First-principles data

1. gas-phase silylation Ni(CH2CHCH2)Cp + Si2H6 → Ni(SiH3)Cp + SiH3CH2CHCH2: transition-state theory with Eckart tunneling on PW6B95-D3(BJ)//ωB97X-D3(BJ) (remark: not checked against measurements; needs a change of spin, so may be far slower) log10 k (k in cm³ molecule⁻¹ s⁻¹, 100 °C, singlet path, high-pressure limit) -22.7, log10 k (k in cm³ molecule⁻¹ s⁻¹, 200 °C, singlet path, high-pressure limit) -21.0, log10 k (k in cm³ molecule⁻¹ s⁻¹, 300 °C, singlet path, high-pressure limit) -19.8, log10 k (k in cm³ molecule⁻¹ s⁻¹, 400 °C, singlet path, high-pressure limit) -19.0